crystal	case	method	remark	result
pyridine adsorbed on fluorinated α-Al2O3(0001), with 15.3 bridging F per nm²	coverage 0.73 per nm², intact	r2SCAN+rVV10	not checked against measurements	adsorbate binding energy Eb (more negative = stronger binding) -0.39 eV
AlCl3 adsorbed on the bare (0001) facet of Ru	coverage 0.99 per nm², intact	r2SCAN+rVV10	this method missed its lab check; counts from the monomer, though the vapour can be largely dimers; at best metastable, as a reacted form is lower in r2SCAN+rVV10	adsorbate binding energy Eb (more negative = stronger binding) -2.65 eV
CO/Ge(100)-(2×1)-Cl (one Cl bonded to each dimer atom)	coverage 0.78 per nm², intact	rev-vdW-DF2//r2SCAN+rVV10	not checked against measurements	adsorbate binding energy Eb (more negative = stronger binding) -0.09 eV
Mo(321) with adsorbed SiH3N(CH3)2	-	optB88-vdW//rev-vdW-DF2	the same calculation in rev-vdW-DF2 missed its lab check; some starts fell apart, so it may be short-lived	adsorption energy ΔE_ads (exothermic negative) -2.79 eV; formation energy with CH4(g), NH3(g), SiH4(g) and H2(g) as reference species -1.21 eV
Sn(NMe2)4 adsorbed on Si0.5Ge0.5(100)-(2×1), with one Cl on each dimer atom	coverage 0.82 per nm², intact	rev-vdW-DF2//r2SCAN+rVV10	not checked against measurements; the gap nearly closes, so it's sensitive to the cell and method; one random arrangement of the alloy	adsorbate binding energy Eb (more negative = stronger binding) -0.55 eV
HCl adsorbed at the a-Si3N4 surface with 4.3 nm⁻² NH2 and 4.3 nm⁻² NH	coverage 0.86 per nm², intact	ωB97M-V//r2SCAN+rVV10	not checked against measurements; one small patch, and a learned potential made the glass; the surface is metastable, as it has a lower form; at best metastable, as a reacted form is lower in r2SCAN+rVV10	adsorbate binding energy Eb (more negative = stronger binding) -0.25 eV
CO adsorbed at the fluorinated (-111) face of monoclinic HfO2, 18.3 F per square nanometre	coverage 0.76 per nm², intact	r2SCAN+rVV10	not checked against measurements; the surface is metastable, as it has a lower form	adsorbate binding energy Eb (more negative = stronger binding) -0.40 eV
Si(OEt)4 adsorbed on Si(100)-(2×1), with one H on each dimer atom	coverage 0.85 per nm², intact	rev-vdW-DF2//r2SCAN+rVV10	not checked against measurements	adsorbate binding energy Eb (more negative = stronger binding) -0.56 eV
GaEt3 adsorbed on bare CoSi2(111), ending in a Si-Co-Si trilayer	coverage 0.91 per nm², intact	rev-vdW-DF2	not checked against measurements; at best metastable, as a reacted form is lower in r2SCAN+rVV10	adsorbate binding energy Eb (more negative = stronger binding) -0.83 eV
NH2 on the (0001) face of low-quartz SiO2 bearing 9.7 geminal silanol groups per nm²	coverage 0.70 per nm², intact	rev-vdW-DF2//r2SCAN+rVV10	the same calculation in r2SCAN+rVV10 missed its lab check	adsorbate binding energy Eb (more negative = stronger binding) -0.43 eV
cyclo[C(CHCH3)CHCHCHCH] on the Si termination of IrSi(011) (axis setting b < a < c)	-	optB88-vdW//rev-vdW-DF2	the same calculation in rev-vdW-DF2 missed its lab check	adsorption energy ΔE_ads (exothermic negative) -2.18 eV; formation energy ΔEf with respect to gaseous CH4 and H2 6.04 eV
COF2 adsorbed on the bare (111) facet of Cu	coverage 1.14 per nm², intact	rev-vdW-DF2	the same calculation in r2SCAN+rVV10 missed its lab check	adsorbate binding energy Eb (more negative = stronger binding) -0.17 eV